At the HSE level, a S$_\text{Br}$ center in H$_{4}$CoO$_{2}$Br$_{2}$ (C2/m, No. 12) (site fraction 1/6) shows a calculated electronic gap between occupied and empty levels of 1.207 eV, a net spin magnetization integrated over the cell of 6 Bohr magnetons and a highest spin moment of any atom of 2.666 Bohr magnetons.
According to rev-vdW-DF2, a Te$_\text{S}$ center in Pd$_{2}$AgS$_{3}$ (P$\bar{3}$m1, No. 164) (site fraction 1/18) has a calculated electronic gap between occupied and empty levels of 0.000 eV.
According to r2SCAN+D4, Sb substituting for Se (site 1 of 4) in In7GaSe4S4 (P1) (1 in 8) has a calculated electronic gap between occupied and empty levels of 0.000 eV.
At the HSE level, a Mo$_\text{Sn}$ center in rock salt stannous telluride (Fm$\bar{3}$m, No. 225) (site fraction 1/16) (remark: doubtful: the moment doesn't fit the electron count, so bands are partly filled on this k-mesh) shows a calculated electronic gap between occupied and empty levels of 0.000 eV, a net spin magnetization integrated over the cell of 3.75 Bohr magnetons and a highest spin moment of any atom of 3.146 Bohr magnetons.
According to vdW-DF3-opt2, ordered Hf$_{0.5}$Ti$_{0.5}$S$_{1.25}$Se$_{0.75}$ (P3m1, No. 156) has a calculated electronic gap between occupied and empty levels of 0.000 eV.
According to GGA-PBEsol, Cu substituting for Pd (site 2 of 2) in Na2Pd3O4 (Immm) (1 in 12) has a calculated electronic gap between occupied and empty levels of 0.000 eV and a calculated largest E$_{g}$ near the Fermi energy of 0.213 eV.
At the HSE level, In$_{4}$Ga$_{4}$Te$_{7}$I (P1, No. 1) (pair in the middle configuration) shows a calculated electronic gap between occupied and empty levels of 0.000 eV.
According to HISS, In6ReO12 (R-3) has a calculated electronic gap between occupied and empty levels of 2.085 eV and a highest spin moment of any atom of 0.572 Bohr magnetons.
At the evGW@r2SCAN level, a neutral Sn vacancy (site 1 of 2) in Mg3Sn2ZnO6 (Pm) (24-atom cell) shows a calculated electronic gap between occupied and empty levels of 2.204 eV.
At the HSE06+D3(BJ) level, a Nb$_\text{Te}$ center (6-fold site) in beta-diarsenic tritelluride (site fraction 1/21) shows a calculated electronic gap between occupied and empty levels of 0.000 eV.
According to HSE, a Li$_\text{Ge}$ center in lonsdaleite germanium (Li doping level: 1.39%) has a calculated electronic gap between occupied and empty levels of 0.000 eV.
At the r2SCAN+SOC level, a Bi$_\text{Se}$ center (next to 6 Pb) in Pb$_{4}$SnS$_{3}$Se$_{2}$ (Cm, No. 8) (site fraction 1/6) shows a calculated electronic gap between occupied and empty levels of 0.000 eV.
At the HSE level, an Au$_\text{Hg}$ center (site 1 of 2) in ordered Cd$_{0.25}$Hg$_{0.75}$Te (Amm2, No. 38) (site fraction 1/12) shows a calculated electronic gap between occupied and empty levels of 0.000 eV.
At the HSE level, a S$_\text{Se}$ center (site 1 of 8) in a sheet of ordered Hf$_{0.6}$Ti$_{0.4}$Se$_{1.6}$Te$_{0.4}$ (site fraction 1/16) shows a calculated electronic gap between occupied and empty levels of 0.142 eV.
At the ωB97X level, a Cl$_\text{O}$ center in Cs$_{2}$TeO$_{2}$F$_{4}$ (C2/m, No. 12) (site fraction 1/8) shows a calculated electronic gap between occupied and empty levels of 6.712 eV, a net spin magnetization integrated over the cell of 1 Bohr magnetons and a highest spin moment of any atom of 0.281 Bohr magnetons.
According to GGA-PBEsol, a S$_\text{As}$ center (site 4 of 6) in InAl$_{4}$BAs$_{6}$ (P3m1, No. 156) (site fraction 1/24) has a calculated electronic gap between occupied and empty levels of 0.000 eV.